Calculated properties

Formula  System  Functional  Remark  Result
the reaction Ru(hfac)(CO)* → Ru(CO)* + hfac* on Ru(0001)  hfac: hexafluoroacetylacetonate  r2SCAN+rVV10//rev-vdW-DF2  the same calculation in rev-vdW-DF2 missed its lab check; the saddle has no imaginary mode on a rigid slab  intrinsic activation energy of the surface step, from the adsorbed reactant 0.71 eV
the reaction N2H4* → NH2NH* + H* on Mo(110) precovered with 1.7 (Cp) per nm²  1.75 nm² cell  r2SCAN+rVV10//rev-vdW-DF2  the same calculation in rev-vdW-DF2 missed its lab check on clean surfaces' barriers  intrinsic activation energy of the surface step, from the adsorbed reactant 0.45 eV; ETS − E(separately adsorbed products) 1.87 eV